At the rev-vdW-DF2 level, solid Rh(acac)3 (molecular crystal, space group P21/c, 4 formula units per primitive cell, hypothetical packing copied from the Cr analogue) (remark: this method missed its lab check on differences between like compounds; probably too high, as the crystal has no thermal expansion or disorder) shows a sublimation entropy at 298 K and 1 bar of 272 J/(mol K). At the rev-vdW-DF2 level, solid Ti(C7H13BN)Cl3 (molecular crystal, space group P21, 2 formula units per primitive cell) (remark: this method missed its lab check on differences between like compounds; probably too high, as the crystal has no thermal expansion or disorder) shows a sublimation entropy at 298 K and 1 bar of 210 J/(mol K). At the rev-vdW-DF2 level, Ga(C5H7O2)3(cr) (hypothetical molecular crystal built by substitution into the Al analogue's structure, P21/c, 4 f.u. per primitive cell) (remark: this method missed its lab check on differences between like compounds; probably too high, as the crystal has no thermal expansion or disorder; a very soft mode may overstate the entropy and pressure) shows a sublimation entropy at 298 K and 1 bar of 302 J/(mol K). At the rev-vdW-DF2 level, solid Ru(C6H4N)(C5H5) (C6H4N has SMILES [N-]=C=C1C=CC=C1) (molecular crystal, space group P212121, 4 formula units per primitive cell, hypothetical packing copied from the Fe analogue) (remark: this method missed its lab check on differences between like compounds; probably too high, as the crystal has no thermal expansion or disorder) shows a sublimation entropy at 298 K and 1 bar of 205 J/(mol K). According to rev-vdW-DF2, solid In(C4H10NO)(Me)2 (C4H10NO has SMILES CNCCC[O-]) (molecular crystal, space group P21, 2 formula units per primitive cell, hypothetical packing copied from the Ga analogue) (remark: this method missed its lab check on differences between like compounds; probably too high, as the crystal has no thermal expansion or disorder; the real compound may be bridged, and far less volatile; a very soft mode may overstate the entropy and pressure) has a sublimation entropy at 298 K and 1 bar of 224 J/(mol K). At the rev-vdW-DF2 level, solid Al(C2H6Te)Cl3 (C2H6Te has SMILES C[Te]C) (molecular crystal, space group Pbcm, 4 formula units per primitive cell) (remark: this method missed its lab check on differences between like compounds; probably too high, as the crystal has no thermal expansion or disorder) shows a sublimation entropy at 298 K and 1 bar of 214 J/(mol K). According to rev-vdW-DF2, the sublimation 1/3 Al3(NMe2)3H6(s) → AlC2H8N(g) (molecular solid crystallizing in P21/c, primitive cell containing 4 formula units) (remark: this method missed its lab check on differences between like compounds; probably too high, as the crystal has no thermal expansion or disorder) has a sublimation entropy at 298 K and 1 bar of 191 J/(mol K). According to rev-vdW-DF2, solid Ni(C12H28NP2STe)2 (C12H28NP2STe has SMILES CC(C)P(=S)(N=P([Te-])(C(C)C)C(C)C)C(C)C) (molecular crystal in the P1̄ structure, primitive cell of 1 formula unit) (remark: this method missed its lab check on differences between like compounds; probably too high, as the crystal has no thermal expansion or disorder) has a sublimation entropy at 298 K and 1 bar of 311 J/(mol K).